Simulation summary

Formula	Space group	Case	Method	Remark	Result
TaMnTe₂	-	neutral tellurium antisite on the manganese site (TeMn) in a sheet, 32-atom host supercell	PBEsol	-	density of states within about 0.4 eV of the Fermi level 0.646 states/eV per atom; spin polarisation near the Fermi level 7.06 %; net spin moment of the cell 3.16 μB; largest spin moment on one atom 0.930 μB
monoclinic Co₃Pd₂Ni₅	Cm	-	HSE06	doubtful: the cells may be in different spin or electronic states, so their differences needn't come from the stated change	density of states within about 0.4 eV of the Fermi level 0.373 states/eV per atom; spin polarisation near the Fermi level -38.24 %; largest spin moment on one atom 2.327 μB
trigonal RhGe₄	P3₁21	lead substitutional on germanium (PbGe) (site 1 of 3), substituted fraction x = 1/24	PBEsol	-	density of states within about 0.4 eV of the Fermi level 0.294 states/eV per atom
orthorhombic Zr₃Ti₃C₂N₄	Pmm2	hafnium substitutional on zirconium (HfZr) (next to 6 N), doped with 8.33% hafnium	PBEsol	-	density of states within about 0.4 eV of the Fermi level 0.326 states/eV per atom
Cr3Si-type V₃Pt	-	-	r2SCAN+SOC	-	density of states within about 0.4 eV of the Fermi level 1.138 states/eV per atom
InBP2	P3m1	Ga substituting for In (site 1 of 2), 1 in 8	HSE03	-	density of states within about 0.4 eV of the Fermi level 0.062 states/eV per atom
NbAu2	P6/mmm	-	optB86b-vdW	-	density of states within about 0.4 eV of the Fermi level 0.386 states/eV per atom
orthorhombic La₂GaSi₃	Fmmm	potassium substitutional on lanthanum (KLa) (next to 4 Ga and 8 Si), doped with 12.5% potassium	HISS+SOC	-	density of states within about 0.4 eV of the Fermi level 0.396 states/eV per atom
orthorhombic Zr₂Ag₂In₃Sn	Fmmm	-	MS-PBEl	-	density of states within about 0.4 eV of the Fermi level 0.351 states/eV per atom
rhombohedral Fe₅Co₂Ni	R3m	silver substitutional on iron (AgFe) (site 2 of 5), substituted fraction x = 1/20	r2SCAN	-	density of states within about 0.4 eV of the Fermi level 0.617 states/eV per atom; spin polarisation near the Fermi level -53.97 %; net spin moment of the cell 71.38 μB; largest spin moment on one atom 3.027 μB
tetragonal GaAlNP	P-4m2	-	HSE06	doubtful: the average over energy may be far from the value at the Fermi level itself, and can even change the other way	density of states within about 0.4 eV of the Fermi level 0.043 states/eV per atom
orthorhombic LaRhNiSnSb	Cmme	-	MS1	-	density of states within about 0.4 eV of the Fermi level 0.550 states/eV per atom
L12 titanium trialuminide	Pm-3m	iridium substitutional on titanium (IrTi), doped with 11.1% iridium	OFR2	-	density of states within about 0.4 eV of the Fermi level 0.499 states/eV per atom
trigonal TaNbMo₂P₄	P3m1	chlorine substitutional on phosphorus (ClP) (site 3 of 8), doped with 12.5% chlorine	PBEsol+SOC	-	density of states within about 0.4 eV of the Fermi level 0.479 states/eV per atom
tetragonal YSc₂Pt₉	P4/mmm	neutral scandium monovacancy (VSc), 24-atom host supercell	HSE06	-	density of states within about 0.4 eV of the Fermi level 0.623 states/eV per atom
Zr₃AlC₂ MAX phase	-	zinc substitutional on aluminum (ZnAl), substituted fraction x = 1/6	PBEsol	-	density of states within about 0.4 eV of the Fermi level 0.382 states/eV per atom